Simulation summary

* amorphous InGaZnO4 quenched at 270 K/ps, O atom (bonded to 2 In and 2 Zn; 3.20 Å from the defect) at an O vacancy (charge +2; the missing O was bonded to 1 In and 2 Ga; nearest metals Ga at 2.1 Å, In at 2.2 Å, Ga at 2.4 Å, Zn at 3.0 Å and Ga at 3.0 Å): LAK on r2SCAN geometries (remark: such values missed their lab check; a learned potential made the glass; includes a lasting rearrangement of the glass) ¹⁷O quadrupole coupling constant (C_Q) 1.48 MHz
* In-Ga-Zn oxide (amorphous, 2:3:1 metal atomic ratio), O atom (bonded to 1 In and 2 Ga at 1.81 to 2.16 Å), non-defective cell, melt-quench realization 2: LAK on r2SCAN geometries (remark: such values missed their lab check; a learned potential made the glass) ¹⁷O quadrupole coupling constant (C_Q) 3.85 MHz
* In-Ga-Zn oxide (amorphous, 2:2:1 metal atomic ratio), O atom (bonded to 1 In and 2 Ga; 3.85 Å from the defect) at interstitial H (charge +1; as a hydroxyl; nearest metals Zn at 2.5 Å, Zn at 2.7 Å, Ga at 2.8 Å, In at 2.8 Å and In at 2.9 Å): LAK on r2SCAN geometries (remark: such values missed their lab check; a learned potential made the glass) ¹⁷O quadrupole coupling constant (C_Q) 4.75 MHz
* In-Ga-Zn oxide (amorphous, 1:3:2 metal atomic ratio), O atom (bonded to 1 In, 1 Ga and 1 Zn; 2.84 Å from the defect) at an O vacancy holding two H (charge 0; as two H on metals; the missing O was bonded to 2 Ga and 1 Zn; nearest metals Ga at 1.9 Å, Ga at 2.0 Å, Zn at 2.2 Å, Ga at 3.1 Å and Ga at 3.2 Å): HSE06 on r2SCAN geometries (remark: such values missed their lab check; a learned potential made the glass) ¹⁷O quadrupole coupling constant (C_Q) 5.83 MHz